DFT results

With PBEsol, we obtain for Al₂NP(11-20) (space group P3m1, no. 156) (5.2 Å thick film) (remark: doubtful: it includes the strain energy of another functional's geometry) a γ_surf of 0.8 J m-2. With r2SCAN, we obtain for the Vac_Al× defect (site 3 of 4) in intermetallic CuAl₇ (space group C2/m, no. 12) (periodic cell with 24 atoms) a density of states N(E) averaged over approximately E_F ± 0.4 eV of 0.389 states/eV per atom.